We ran HSE06-D3(BJ)//r²SCAN+rVV10 with a ωB97M-V cluster correction on the etch step (*O)SiF3 + ClF3(g) → *OClF2 + SiF4(g) (ClF3 breaking the last Si-O back bond; once the site has reacted with 1 HF) on α-quartz SiO2(0001) with 9.7 F per nm² (1.44 nm² cell) (remark: r2SCAN+rVV10 missed its lab check on barriers; a higher saddle may lie on the way; a lower path may exist; the saddle covers only a later part of the step) and found that its energy barrier from the adsorbed reactants to the transition state is 1.85 eV, its relative TS energy (separated reactants = 0) is 1.67 eV and its overall E_a (max. rise from any state to a later one, incl. desorption) is 1.85 eV. When the reaction Al-O + HCl → Al-Cl + H-O of one molecule with one Al-O bond in Al₂SiO₅ (amorphous) (at one 1.75 Å bond picked as typical, with the attacked Al bonded to 4 O, and the leaving O to 1 Si and 2 Al at angles of 116° and 150° to the bond, in the product) is calculated with r²SCAN+rVV10 (remark: a learned potential made the glass; other bonds change too; the attacked bond doesn't fully break), the Bader charge on the attacked Al atom is 2.48 e, the Bader charge on the leaving O atom is -1.57 e, the Bader charge of the molecule-derived Cl is -0.82 e and the AIM charge on the hydrogen atom being transferred is 0.67 e. We ran HISS on O interstitial near the amorphous HfO₂/amorphous In₂O₃ interface (1.0 Å into the amorphous In2O3 from interface 1, bonded to 1 Hf + 2 In at charge +2, bonded to 2 Hf + 2 In at charge -2, Fermi level at the VBM of amorphous In2O3, against O2 molecules) (remark: one site in one model; the defect moves or rebonds away from this site; not converged with the cell's size; its depth differs with its charge; not checked against measurements) and found that its ΔH_f (q = -1) is 3.40 eV and its ΔH_f (q = -2) is 5.08 eV. When the Si_Zr–Ga_Zr complex in baddeleyite (zirconium dioxide) (charge 0, spin 1/2, about C1 symmetry, nucleus: Ga with 6 O at 1.92 to 2.10 Å, part of the defect, 4.93 Å from the atom with the most spin) is calculated with DD-PBE0 on HSE06 geometries (remark: a lower, rearranged state exists; the isotropic part lacks core polarization), the isotropic hf interaction constant a of ⁶⁹Ga is 0.41 MHz and the ⁶⁹Ga anisotropic hyperfine parameter b (A∥ = a + 2b) is 0.25 MHz. When Cd on Si's site in CoSi2 (Fm-3m) (rich limits set by the pure elements or spontaneous vacancies, ignoring other compounds) is calculated with optB86b-vdW on r²SCAN geometries (remark: not checked against measurements), the Cd impurity formation energy in the Co-rich limit, referenced to bulk Cd is 1.75 eV and the Cd impurity formation energy in the Si-rich limit, referenced to bulk Cd is 2.42 eV. We ran DFT (r2SCAN) on the V_Ga–Si_Ga complex in zinc-blende gallium(III) phosphide (F4̄3m) (charge 0, Cs symmetry, local vibrational mode: the 4th highest of 4, mostly of atoms other than the defect's Si, in a phonon gap) (remark: its lab check passed, but had no case like this; the ground state's spin is unsure; a nearby empty level may soften the modes too much) and found that its harmonic vibrational frequency shift on substituting ³⁰Si for the defect's ²⁸Si is -0.7 cm⁻¹. We ran DFT (r2SCAN) on an In atom (bonded to 5 O; 3.55 Å from the defect) at interstitial H (charge -1; as H on metal; nearest metals In at 1.9 Å, In at 2.5 Å, In at 2.5 Å, Zn at 2.5 Å and Ga at 2.7 Å) in amorphous In-Ga-Zn-O (In:Ga:Zn = 2:1:3) (remark: such values missed their lab check, which had only other elements; a learned potential made the glass; usually not the lowest form at this charge) and found that its indium-115 quadrupolar coupling C_Q is 276 MHz and its electric-field-gradient (EFG) asymmetry η is 0.36. We ran r²SCAN+rVV10 on a wurtzite Ga₀.₆₇Sc₀.₃₃N(0001) film sandwiched between V-terminated VN(111) electrodes under short-circuit conditions (8 cation planes thick, ordered alloy with zigzag chains of the rarer cation, rock-salt VN strained to fit the film, single domain) (remark: not checked against measurements; an interface reacted) and found that its zero-field out-of-plane polarisation of the structure at the film centre, referenced to the layered hexagonal structure is 117.2 μC/cm2 and its out-of-plane lattice strain in the center of the film relative to bulk under the same in-plane strain is 0.5 %. We ran DFT (r2SCAN) on Fe_B at the B core of the 30° Shockley partial dislocation in cubic boron arsenide (F4̄3m) (Burgers vector 1/6⟨112⟩, line along ⟨110⟩, glide plane (111), core structure: glide set, with its core atoms paired along the line, one defect per 13.5 Å of line) (remark: an electronic state is unsure) and found that its shortest interatomic distance to Fe at the core in charge state 0 is 2.28 Å, its Löwdin atomic charge of Fe at the dislocation core (defect charge state 0) is 0.76 e, its local magnetic moment of Fe at the dislocation core, charge state 0 (Hirshfeld partitioning) is 2.62 Bohr magnetons, its lowest-energy site to core center distance (q = 0) is 2.9 Å and its percentage excess in Voronoi volume, in the pristine core, at its preferred site in charge state 0 is 6.6 %. When the reaction Al(CH3CH(CH2)CH3)2(Me-amd)* → Al(CH3CH(CH2)CH3)(Me-amd)* + CH3CH(CH2)CH3* on Al/Cu-terminated θ-CuAl2(101) (Me-amd: N,N'-dimethylacetamidinate) is calculated with rev-vdW-DF2 (remark: this method missed its lab check), the activation energy (E_a) relative to the adsorbed reactant state is 0.37 eV and the apparent activation energy relative to the gas-phase reactant is -1.22 eV. When polar orthorhombic (Pca21) HfO2 with Ce on 6.25% of the cation sites ((001) film at +1% biaxial strain, one quasi-random Hf30Ce2O64 cell, uniform polarization reversal with the polar and spacer layers swapping roles) is calculated with r²SCAN+rVV10, the average anion displacement during polarization switching, measured against the cations is 0.541 Å and the average effective charge carried by an anion during switching is -1.90 e. We ran DFT (r2SCAN) on Ge on Si's site at the Si core of the basal 90° Shockley partial in SiC (P63mc) (4H polytype, Burgers vector 1/3⟨1-100⟩, line along ⟨11-20⟩, glide plane (0001), core structure: glide set, with the single-period reconstruction, one defect per 12.3 Å of line) (remark: this method missed its lab check in Si) and found that its segregation energy to the dislocation with E_F at VBM + 0.51 eV, sign chosen so that positive means attraction is 0.33 eV and its segregation energy to the dislocation with E_F at VBM + 2.07 eV, sign chosen so that positive means attraction is 0.33 eV. We ran RPBE//rev-vdW-DF2 on the reaction Si2H6* → SiH3SiH2* + H* on Si-terminated PtSi(011) (axes b < a < c) precovered with 3.8 CH3 per nm² (1.58 nm² cell) and found that its activation energy of the reverse reaction from the separately adsorbed products is 1.56 eV and its coverage-induced shift of the transition-state energy from its clean-surface value, both relative to the gas phase is 0.13 eV. We ran r²SCAN+rVV10 on the reaction ZnEt2 → ZnEt* + Et* (dissociative adsorption) on bare AlN(10-10) (0.93 nm² cell) and found that its ΔE_ZPE of the product state, referenced to the separated reactants is 0.01 eV. When an O atom (bonded to 4 In at 2.05 to 2.28 Å) in indium zinc oxide (amorphous, 5 In per 1 Zn) (defect-free, quenched sample 6) is calculated with DFT (r2SCAN) (remark: such values missed their lab check; a learned potential made the glass), the ¹⁷O quadrupole coupling C_Q (eQV_zz/h) is 2.02 MHz and the electric-field-gradient (EFG) asymmetry η is 0.25. When the elementary step SiHCl₂* + * → SiCl₂* + H* on Rh(100) is calculated with harmonic transition-state theory on rev-vdW-DF2 (remark: this method missed its lab check on barriers; the saddle is mainly another motion than the bond's breaking), the log10(k_f/s⁻¹) at 200 °C is 11.3, the log10(k_f/s⁻¹) at 300 °C is 11.5, the log10(k_f/s⁻¹) at 400 °C is 11.6 and the log10 of the reverse rate constant in s⁻¹ at 300 °C, per site at unit coverages is 4.3. We ran rev-vdW-DF2 on an ordered monolayer of the phosphonic acid C12H27O3P (R-PO(OH)2 → RPO3H* + ½ H2, R = dodecyl) on unmodified palladium (111) (5.09 molecules per nm², 1 per cell) (remark: not checked against measurements; r2SCAN+rVV10's magnetism here may be an artefact) and found that its ΔE_rxn per molecule (vs uncoated surface + gas, negative if favourable) is -1.73 eV, its monolayer formation energy per unit area from the uncoated surface and the gas (negative if favourable) is -8.8 eV/nm² and its work function of the surface without the monolayer is 5.61 eV. When a Mo atom (bonded to 6 F) of intact adsorbed MoF6 on fluorinated monoclinic HfO2(-111), with 18.3 F per nm² (coverage 0.76 per nm²) is calculated with PBEsol ΔSCF on r²SCAN+rVV10 geometries (remark: its lab check passed, but had no case like this; the surface is metastable, as it has a lower form; its calibration, in a metal, may not carry over; a bond of the surface opens; less sure, as electrons probably drifted into a level that the hole pulls down; functionals disagree widely; less sure for a transition metal in a compound), the BE(Mo 3d5/2) relative to E_vac of the surface prior to adsorption (single-line experimental calibration) is 241.75 eV. When the reaction La(Me2amd)3* → La vacancy + La(Me2amd)3(g) (Me2amd = N,N'-dimethylacetamidinate) at a top La atom (originally bonded to 8 Cl) on LaCl₃(101̄0) surface (1.96 nm² cell) is calculated with ωB97M-V//r²SCAN+rVV10 (remark: not checked against measurements; a state may be metastable), the desorption energy of the etching product is 4.64 eV. When Nᵢ in HZO (Pc) (net spin 1 μB at charge +4 and 0 μB at charge +3, in a metastable form at charge +3) is calculated with hybrid DFT (HSE06) (remark: one charge is never the lowest (negative U); an unsure charge correction; the host also self-traps holes; such barriers missed their lab check, and real ones can be far lower), the hole capture barrier E_b (classical, CCD, initial charge state q = +3) is 0.19 eV. When carbon at the Σ17 (530) symmetric grain boundary with tilt axis [001] in body-centred cubic tungsten (interstitial, 1.14 solute atoms per nm²) is calculated with LAK + Landauer transport (remark: the same calculation in r2SCAN missed its lab check on pure metals' clean boundaries; may not be converged), the RA_doped − RA_clean is -0.22 fΩ m², the specific resistance is 1.55 fΩ m², the mean electron reflectivity is 53.2 % and the Landauer conductance per unit area is 0.3439 ×10¹⁵ S/m². When an unsupported (101) thin film of I41/amd anatase TiO₂ with a thickness of 6 metal-atom layers (2×1 cell, bare, doped with 1 Sr for Ti and 1 O vacancy per 39 Å² cell, dopants in the outermost cation layer) is calculated with one-shot HSE06 on r²SCAN+rVV10 orbitals and geometries (remark: the same calculation in r2SCAN+rVV10 missed its lab check; includes a lasting rearrangement of the host), the E_seg relative to the middle of the film (negative means favorable) is -1.411 eV per Sr. When an O atom (bonded to 4 In; to 3 In without the defect; 3.95 Å from the defect) at interstitial H (charge -1; as a hydroxyl; nearest metals In at 2.5 Å, In at 2.6 Å, In at 2.6 Å, In at 2.7 Å and In at 3.0 Å) in amorphous In2O3 is calculated with LAK on r²SCAN geometries (remark: such values missed their lab check; a learned potential made the glass; it may ionize in a larger cell; metals trap two of the electrons, and in HSE06 such forms are almost never as stable as charge +1; includes a lasting rearrangement of the glass), the ¹⁷O quadrupole coupling C_Q (eQV_zz/h) is -3.14 MHz. When the reaction Ir(CH2CHCHCH2)(Cp)* → Ir(cyclo[CCHCHCHCH])(CH2CHCHCH2)* + H* on Ir(100) is calculated with rev-vdW-DF2 (remark: this method missed its lab check), the activation energy (E_a) relative to the adsorbed reactant state is 0.65 eV and the apparent activation energy relative to the gas-phase reactant is -0.84 eV. We ran LAK on r²SCAN geometries on a Zn atom (bonded to 4 O and 1 H; to 4 O without the defect; 2.08 Å from the defect) at interstitial H (charge -1; as H on metal; nearest metals In at 1.8 Å, Zn at 2.1 Å, Ga at 2.7 Å, Zn at 3.1 Å and Ga at 3.5 Å) in amorphous In-Ga-Zn-O (In:Ga:Zn = 3:2:1) (remark: such values missed their lab check; a learned potential made the glass; usually not the lowest form at this charge) and found that its ⁶⁷Zn quadrupolar coupling constant C_Q is 23.9 MHz. We ran PBEsol ΔSCF on r²SCAN+rVV10 geometries on a surface Co atom (bonded to 9 Co, and to C of the adsorbate; 0.1 Å above the adsorbate-free surface's top heavy atom; one of 3 alike) beside reacted COS (split into CO (on Co) and S (on Co)) on bare Co(0001) (coverage 1.19 per nm²) (remark: its lab check passed, but had no case like this; its calibration, in a metal, may not carry over; other products may be lower; about the mean of a spin-split line) and found that its binding energy of the Co 2p3/2 photoemission line (zero at the Fermi level, calibrated using one measured line) is 778.21 eV. We ran optB88-vdW//rev-vdW-DF2 on the reaction Ru(chd)(CO)3* → Ru(chd)(CO)2* + CO* on Al-terminated RuAl(100) precovered with 4.3 C2H5 per nm² (1.61 nm² cell, chd: 1,3-cyclohexadiene) (remark: the same calculation in rev-vdW-DF2 missed its lab check on clean surfaces' barriers; the saddle has no imaginary mode on a rigid slab; DFT didn't follow the whole path) and found that its activation energy (E_a) relative to the adsorbed reactant state is 1.29 eV, its apparent activation energy relative to the gas-phase reactant is 0.38 eV and its coverage-induced shift of the transition-state energy from its clean-surface value, both relative to the gas phase is 1.43 eV. We ran DFT (r2SCAN) on an extra Ni atom in hydrogenated amorphous carbon (a-C:H) with 36% H (charge -1, mean over cells' lowest sites) (remark: this method missed its lab check; the glass is a bond-switching model) and found that its shortest Ni–X distance (X = any atom) is 1.91 Å. We ran LAK with a full core hole on r²SCAN geometries on an O atom (of a hydroxyl; neighbours In at 2.15 Å (which has 6 O), In at 2.19 Å (6 O), In at 2.48 Å (6 O); H at 0.964 Å; 0.96 Å from the defect) at interstitial H (charge +1; as a hydroxyl; nearest metals In at 2.6 Å, Zn at 2.7 Å, In at 2.8 Å, Ga at 3.0 Å and In at 3.1 Å) in underdense amorphous InGaZnO₄ of density 5.53 g/cm³ (1 eV broadening, energy scale calibrated to ZnO's measured peak) (remark: such values missed their lab check; a learned potential made the glass) and found that its photon energy at which the O K-edge absorption cross section first reaches 0.25 Mb is 532.60 eV, its O K-edge XAS centroid (528–548 eV) is 539.35 eV, its energy of the 1st of 2 peaks in the oxygen K-edge X-ray absorption spectrum is 535.0 eV and its E_peak (O K-edge XAS, 2nd of 2 peaks) is 541.5 eV. We ran RPBE//r²SCAN+rVV10 on the etch step *MoO2 + *Cl → MoO2Cl(g) (the Mo is an adatom, and takes Cl from the terrace) on Mo(110) with 5.4×10¹⁴ Cl/cm² on its terrace (1.12 nm² cell) (remark: not checked against measurements; a lower path may exist) and found that its activation energy E_a is 0.26 eV. We ran PBEsol on HSE06 geometries on the V_Ga–Sn_Ga complex in wurtzite gallium(III) nitride (P6₃mc) (charge +1, spin 3/2, about Cs symmetry, nucleus: Sn with 4 N at 1.99 to 2.08 Å, part of the defect, 4.67 Å from the atom with the most spin) (remark: the ground state is unsure) and found that its Voronoi spin population of the atom is -0.001 electrons. When Mnᵢ in monoclinic GaAl₇N₈ (Cm) (an ordered alloy) is calculated with DFT (r2SCAN), the Bader charge of the Mn atom in charge state +4 is 1.48 e, the Bader charge of the Mn atom in charge state +3 is 1.17 e, the Bader charge of the Mn atom in charge state +1 is 0.36 e, the Bader charge of the Mn atom in charge state 0 is 0.32 e and the Bader charge of the Mn atom in charge state -2 is 0.24 e.